mBEEF gives cesium sodium scandium chloride double perovskite (+2% biaxial strain in the (001) plane) (remark: doubtful: the result may have an error that comes from the set-up or the analysis) a mean electron effective mass of 4.27 electron masses.
PBEsol+D3(BJ) gives AsS3F (space group Pc) (on the lattice of PS3F) a mean electron effective mass of 1.05 electron masses.